Calculated properties

With MACE-MPA-0 (machine-learned potential), we obtain for neutral antisite Cu on the Ni sublattice in NiCu3 [I4/mmm] (32-atom simulation cell, Cu-rich chemical potentials) a formation enthalpy of -0.03 eV. Calculations on a neutral O vacancy in Sc3IrO [Cmcm] (30-atom cell, from the pure elements) with DFT-HSE06 (remark: doubtful: it includes the strain energy of another functional's geometry) yield a formation enthalpy of 6.20 eV. Calculations on the neutral La vacancy (next to 2 Ge and 1 In) in La4InGe [P2_1/m] (24-atom supercell, elemental reference states) with vdW-DF2 (remark: doubtful: it includes the strain energy of another functional's geometry) yield a formation enthalpy of -0.04 eV. With r²SCAN+rVV10, we obtain for a neutral Mn interstitial in MnI4 [P-1] (30-atom cell, Mn-rich) (remark: doubtful: it includes the strain energy of another functional's geometry) a formation enthalpy of -2.93 eV. With DFT-r2SCAN, we obtain for neutral antisite Al on the In sublattice in InAl5P2As4 [P3m1] (48-atom supercell, elemental reference states) a formation enthalpy of -0.80 eV. Calculations on neutral interstitial H in SnGe6Si9 [Pm] (32-atom supercell, elemental reference states) with PET-OMat-S (machine-learned potential) yield a formation enthalpy of 1.14 eV. With DFT-PBEsol, we obtain for neutral interstitial O in zincblende indium phosphide [F-43m] (32-atom simulation cell, In-rich chemical potentials) a formation enthalpy of -1.25 eV. Calculations on the neutral Ca vacancy in SrCaMgPAs [Cmc2_1] (60-atom supercell, elemental reference states) with rev-vdW-DF2 (remark: doubtful: it includes the strain energy of another functional's geometry) yield a formation enthalpy of 4.15 eV. Calculations on the neutral Ge vacancy in Y3ZnGa3Ge2 [P31m] (27-atom supercell, elemental reference states) with DFT-PBEsol yield a formation enthalpy of 1.69 eV. Calculations on neutral antisite Co on the La sublattice in La2CoNiN [P4/mmm] (30-atom supercell, elemental reference states) with DFT-r2SCAN (remark: doubtful: the cell's symmetry or starting geometry may have kept it from a lower structure) yield a formation enthalpy of 3.78 eV. With DFT (LDA), we obtain for the neutral S vacancy (6-fold site) in a sheet of CaBi2S4 (28-atom supercell, elemental reference states) (remark: doubtful: it includes the strain energy of another functional's geometry) a formation enthalpy of 3.06 eV. Calculations on a neutral Al vacancy (site 3 of 5) in La2AgAl7 [P-4m2] (40-atom cell, from the pure elements) with DFT-r2SCAN yield a formation enthalpy of 0.86 eV. Calculations on neutral antisite Te on the Sc sublattice (13-fold site) in Sc6CoTe2 [P-62m] (27-atom supercell, elemental reference states) with DFT-HSE06 (remark: doubtful: it includes the strain energy of another functional's geometry) yield a formation enthalpy of -0.63 eV. Calculations on a neutral La vacancy in BaLaAl2Ge2 [P-3m1] (54-atom cell, from the pure elements) with PET-MAD-S 1.6 (machine-learned potential) yield a formation enthalpy of 3.50 eV. Calculations on neutral antisite Fe on the Rh sublattice in RhFeNi2O6 [R3] (40-atom supercell, elemental reference states) with DFT-r2SCAN yield a formation enthalpy of -1.25 eV. With DFT-PBEsol, we obtain for the neutral Br vacancy (site 1 of 2) in KNaSr2Br6 [R3] (30-atom supercell, elemental reference states) a formation enthalpy of 4.18 eV. Calculations on the neutral In vacancy in InAl2BN4 [P-42m] (32-atom supercell, elemental reference states) with DFT-HSE06 yield a formation enthalpy of 4.23 eV. Calculations on the neutral Pt vacancy (next to 5 Se and 1 Te) in Pt4SSe4Te3 [Cm] (24-atom supercell, elemental reference states) with r²SCAN+rVV10 yield a formation enthalpy of 2.59 eV. Calculations on neutral antisite K on the Rb sublattice in Rb2KCu3As2 [R-3m] (32-atom supercell, elemental reference states) with DFT-PBEsol yield a formation enthalpy of -0.14 eV. Calculations on the neutral Sn vacancy in AuSnAs [P1] (36-atom supercell, elemental reference states) with DFT-r2SCAN (remark: doubtful) yield a formation enthalpy of 1.88 eV. Calculations on a neutral Sb vacancy (next to 8 Cs and 3 K) in Cs4RbKSb2 [P-6m2] (32-atom cell, from the pure elements) with DFT-HSE06 (remark: doubtful: it includes the strain energy of another functional's geometry) yield a formation enthalpy of 2.70 eV. Calculations on a neutral In-on-As antisite (next to 1 Ga and 3 In) in In3Ga4P4As3 [R3m] (42-atom cell, from the pure elements) with DFT-r2SCAN yield a formation enthalpy of 2.41 eV. With r²SCAN-L, we obtain for the neutral Sn vacancy in Zr5BSn3 [P6_3/mcm] (36-atom supercell, elemental reference states) (remark: doubtful: it includes the strain energy of another functional's geometry) a formation enthalpy of 3.38 eV. Calculations on the neutral P vacancy in SrCuP [P-6m2] (24-atom supercell, elemental reference states) with DFT-PBEsol yield a formation enthalpy of 3.47 eV. Calculations on neutral antisite P on the Al sublattice (next to 1 P and 3 Sb) in Al5P2AsSb2 [Cm] (30-atom supercell, elemental reference states) with SCAN+rVV10 (remark: doubtful: it includes the strain energy of another functional's geometry) yield a formation enthalpy of 2.13 eV. Calculations on the neutral P vacancy (site 2 of 5) in Ga8P5As3 [R3m] (48-atom supercell, elemental reference states) with DFT-PBEsol yield a formation enthalpy of 3.41 eV. Calculations on the neutral Co vacancy (site 2 of 2) in MgCo [Fd-3m] (24-atom simulation cell, Mg-rich chemical potentials) with DFT-r2SCAN yield a formation enthalpy of 0.84 eV. Calculations on a neutral B interstitial in Sr2Pd5P2 [P4/mmm] (36-atom cell, from the pure elements) with DFT-HSE06 (remark: doubtful: it includes the strain energy of another functional's geometry) yield a formation enthalpy of 0.42 eV. Calculations on a neutral O vacancy (site 6 of 8) in HfNbTi2O8 [Pmm2] (24-atom cell, from the pure elements) with MACE-MPA-0 (machine-learned potential) yield a formation enthalpy of 5.96 eV. Calculations on a neutral Zr-on-Ti antisite (site 1 of 2) in Zr4Ti3N7 [P-1] (28-atom cell, from the pure elements) with r²SCAN+SOC (remark: doubtful: it includes the strain energy of another functional's geometry) yield a formation enthalpy of 0.04 eV. With DFT (LDA), we obtain for the neutral In vacancy (site 2 of 2) in Ag15In4Sn [P4/mmm] (40-atom supercell, elemental reference states) (remark: doubtful: it includes the strain energy of another functional's geometry) a formation enthalpy of 1.66 eV. With PET-OMAD-S (machine-learned potential), we obtain for neutral antisite Ga on the Cu sublattice in chalcopyrite copper gallium diselenide (32-atom supercell, elemental reference states) a formation enthalpy of 1.20 eV.